1. K3PbSe3 in #12: PET-MAD-S 1.6 (machine-learned potential) heat of formation -1.07 eV per atom
2. KSrHf2O6 in #123: PBEsol density ρ 6.870 g/cm^3, average nearest-neighbor distance 2.226 Å, lattice parameter along the a axis 5.833 Å, lattice parameter c 4.118 Å, mean distance between the hafnium site and the 6 closest atoms 2.062 Å